Simulation summary

crystal & space group & functional & formation energy [eV per atom] \\
\hline
TiHfNbC$_3$ & Imm2, No. 44 & mBEEF & -0.87 \\